Calculated properties

Q: What does HSE give for the (001) surface of TlHgCl3 (space group Pnma) (13.9 Å thick film)?
A: The conduction band minimum below the vacuum level is 3.12 eV.

Q: What does GGA-PBEsol give for the (010) surface of LaTl5Te4 (space group C2/m) (6.9 Å film)?
A: The conduction band minimum below the vacuum level is 3.75 eV.

Task: estimate the LDA result for the (010) surface of SrBiO2Br (space group P21/m) (10.6 Å thick film).
Answer: conduction band minimum below the vacuum level 2.50 eV

Q: What does TM give for the (110) surface of Ba2Hf3O8 (space group C2/m) (11.4 Å film) (remark: doubtful: the result may have an error that comes from the set-up or the analysis)?
A: The conduction band minimum below the vacuum level is 2.43 eV.

Task: estimate the r²SCAN result for the (0001) surface of alpha-Ga2O3 (space group R-3c) (4.5 Å thick film).
Answer: conduction band minimum below the vacuum level 3.44 eV
In the lab, Ga2O3 (β) shows an electron affinity of 4 eV (bulk).

Task: estimate the r²SCAN result for an isolated sheet of CoCl3 (space group P-31m) (1L nanosheet).
Answer: conduction band minimum below the vacuum level 5.34 eV

Task: estimate the GGA-PBEsol result for the (10-10) surface of NaClF2 (space group R-3m) (6.5 Å thick film).
Answer: conduction band minimum below the vacuum level 4.85 eV

Q: What does HSE12s give for the (100) surface of MgAg2GeO4 (space group I-4) (10.0 Å thick film)?
A: The conduction band minimum below the vacuum level is 4.98 eV.

Task: estimate the HSE result for the (010) surface of KTl2Br3 (space group Immm) (13.1 Å thick film).
Answer: conduction band minimum below the vacuum level 2.04 eV

Q: What does LDA give for the (010) surface of BaCu2Sb2Se6 (space group P-1) (13.6 Å thick film)?
A: The conduction band minimum below the vacuum level is 4.74 eV.

Q: What does GGA-PBEsol give for the (110) surface of SrMg2CrN4 (space group Pmn21) (8.8 Å thick film)?
A: The conduction band minimum below the vacuum level is 1.26 eV.

Q: What does HSE give for the (101) surface of SrBe2N2 (space group I4/mcm) (8.9 Å film)?
A: The conduction band minimum below the vacuum level is 1.65 eV.